Simulation summary

* Ir(CH2CHCH2)* -> Ir(CH2CCH2)* + H* on IrSi(011) with Si termination, in the b < a < c setting: rev-vdW-DF2 (remark: this method missed its lab check; the barrier may be too low, as DFT didn't follow the whole path) activation energy from the adsorbed reactant 1.30 eV
* the reaction MoO2Br2* → MoOBr2* + O* on Mo(111): optB88-vdW//rev-vdW-DF2 (remark: the same calculation in rev-vdW-DF2 missed its lab check; it probably has a faster way to split) activation energy from the adsorbed reactant 0.69 eV, ETS − E(gas-phase reactant) -5.65 eV
* dissociation of adsorbed CH3Cl into adsorbed CH3 and Cl on the N/Ti-terminated TiN(100) surface: rev-vdW-DF2 (remark: this method missed its lab check; a structure isn't fully relaxed) activation energy from the adsorbed reactant 0.43 eV, ETS − E(gas-phase reactant) -0.03 eV
* Me-amd ligand loss from AlH(Me-amd)* to give AlH* and Me-amd* on CoAl(110) with Al/Co termination, Me-amd: N,N'-dimethylacetamidinate: rev-vdW-DF2 (remark: this method missed its lab check) activation energy from the adsorbed reactant 1.23 eV
* decomposition of the HF adsorbate to F and H adatoms on iridium (211): optB88-vdW//rev-vdW-DF2 (remark: the same calculation in rev-vdW-DF2 missed its lab check) activation energy from the adsorbed reactant 0.34 eV, ETS − E(gas-phase reactant) 0.05 eV
* Hf(NH3)Cl2* dissociation into HfCl2* and NH3* on the Hf/N-terminated HfN(100) surface: optB88-vdW//rev-vdW-DF2 (remark: the same calculation in rev-vdW-DF2 missed its lab check; the program warned about an electronic state) activation energy from the adsorbed reactant 0.82 eV
* the reaction CCHCHCHCC* → CHCHCHC* + C2* on Al-terminated RuAl(100): r2SCAN+rVV10//rev-vdW-DF2 (remark: the same calculation in rev-vdW-DF2 missed its lab check) activation energy from the adsorbed reactant 0.83 eV
* HF* → F* + H* on Ni/Si-terminated NiSi(111): RPBE//rev-vdW-DF2 activation energy from the adsorbed reactant 0.35 eV, ETS − E(gas-phase reactant) 0.30 eV
* NO* → N* + O* on Co/Si-terminated CoSi2(110): rev-vdW-DF2 (remark: this method missed its lab check) activation energy from the adsorbed reactant 0.26 eV
* MoO2Cl2* → MoO2Cl* + Cl* on O-precovered, Si-terminated tetragonal MoSi2(112) (12.1 O/nm²), 1.24 nm² cell: optB88-vdW//rev-vdW-DF2 (remark: the same calculation in rev-vdW-DF2 missed its lab check on clean surfaces' barriers; the surface itself rearranges; an adsorbed state may be short-lived; it may split as it lands; the layer has a lower arrangement that the search missed; the saddle has no imaginary mode on a rigid slab; the layer rearranges into a higher form than its reference, and a lower one may exist; may include a further rebuilding of the surface; DFT didn't follow the whole path) activation energy from the adsorbed reactant 2.77 eV
* reaction CHC* → CH* + C* on Co/Si-terminated CoSi(100) precovered with 12.8 Si per nm², 1.17 nm² cell: optB88-vdW//rev-vdW-DF2 (remark: the same calculation in rev-vdW-DF2 missed its lab check on clean surfaces' barriers; the barrier may be too high, as the path starts above the reactants' lowest state) activation energy from the adsorbed reactant 1.31 eV, ΔEa,app (covered − clean), with gas-phase reference states -0.19 eV
* reaction Me-amd* → CH3NC(CH3)NCH2* + H* on Ru(10-11), Me-amd: N,N'-dimethylacetamidinate: RPBE//rev-vdW-DF2 activation energy from the adsorbed reactant 0.79 eV